Simulation summary

1. β-Ag₂Te (P2₁/c, monoclinic), -0.75% biaxial strain in the (001) plane: r²SCAN density of states within about 0.4 eV of the Fermi level 0.128 states/eV per atom, energy relative to the unstrained cell 0.646 meV/atom, mean in-plane stress, positive in tension -0.599 GPa
2. Co₇Si₄ (P6̄m2, hexagonal), no spin: WC (remark: doubtful: the average over energy may be far from the value at the Fermi level itself, and can even change the other way) density of states within about 0.4 eV of the Fermi level 1.087 states/eV per atom
3. ordered W₀.₅Mo₀.₅Zn₆ (R3̄m, rhombohedral), -4.5% biaxial strain in the (0001) plane: PW91 (remark: doubtful) density of states within about 0.4 eV of the Fermi level 0.368 states/eV per atom, spin polarisation near the Fermi level -5.94 %
4. Ti₄SSe₆Te (P3m1, trigonal), on the lattice of Hf4SSe6Te: PBEsol+SOC (remark: doubtful) density of states within about 0.4 eV of the Fermi level 0.379 states/eV per atom
5. TaMo₃Se₈ (Imm2, orthorhombic): GGA-PBE (remark: doubtful) density of states within about 0.4 eV of the Fermi level 0.268 states/eV per atom
6. Cu6PbO5 (I4mm): GGA-PBE (remark: doubtful) density of states within about 0.4 eV of the Fermi level 0.616 states/eV per atom
7. MoCoAl10 (R-3), -1.5% uniaxial strain along [1-100], other dimensions held: DFT-LDA density of states within about 0.4 eV of the Fermi level 0.455 states/eV per atom, energy relative to the unstrained cell 1.862 meV/atom, uniaxial stress, positive in tension -2.730 GPa
8. Al3B5N4P4 (Cm), -1.5% uniaxial strain along [100]: PBE+D3(BJ) density of states within about 0.4 eV of the Fermi level 0.141 states/eV per atom, energy relative to the unstrained cell 1.213 meV/atom, uniaxial stress, positive in tension -2.111 GPa
9. Cu₂NiO₄ (Imma, orthorhombic): PW91 density of states within about 0.4 eV of the Fermi level 0.707 states/eV per atom
10. Nb5ZrN6 (P-3m1): LAK density of states within about 0.4 eV of the Fermi level 0.446 states/eV per atom
11. Co₄B₃ (C2/c, monoclinic), -3% uniaxial strain along [010]: GGA-PBEsol density of states within about 0.4 eV of the Fermi level 0.920 states/eV per atom, spin polarisation near the Fermi level -21.35 %, largest spin moment on one atom 0.325 μB, energy relative to the unstrained cell 6.916 meV/atom, uniaxial stress, positive in tension -9.174 GPa
12. Si₈Ge₇C (F4̄3m, cubic), +2% biaxial strain in the (001) plane, other dimensions held: GGA-PBEsol density of states within about 0.4 eV of the Fermi level 0.104 states/eV per atom, mean in-plane stress, positive in tension 3.675 GPa
13. Mn₃Co₂Ni₇ (P2/m, monoclinic): r²SCAN density of states within about 0.4 eV of the Fermi level 0.697 states/eV per atom, spin polarisation near the Fermi level -32.84 %, largest spin moment on one atom 3.399 μB
14. Ta2Nb2ZrMoN6 (P-6), on the lattice of Ta2Nb2VMoN6: DFT-LDA density of states within about 0.4 eV of the Fermi level 0.121 states/eV per atom
15. ordered Ta₀.₅Nb₀.₅N (P6̄, hexagonal), +0.75% shear strain between [11-20] and [1-100]: GGA-PBEsol density of states within about 0.4 eV of the Fermi level 0.128 states/eV per atom, energy relative to the unstrained cell 0.309 meV/atom, shear stress 1.182 GPa
16. Ni₁₁Ge₂Te₄ (P4mm, tetragonal), +2% biaxial strain in the (001) plane, other dimensions held: rVV10 density of states within about 0.4 eV of the Fermi level 0.768 states/eV per atom, energy relative to the unstrained cell 5.101 meV/atom, mean in-plane stress, positive in tension 2.152 GPa